compound  space group  case  method  ΔE_sub [eV]
fluorite-type PtIn2  -  Ru replacing Pt, 1 in 8  PET-OMAD-S (machine-learned potential)  1.88
TiO2(B)  C2/m  Er substituting for Ti (6-fold site), 1 in 12  MACE-MPA-0 (machine-learned potential)  -0.04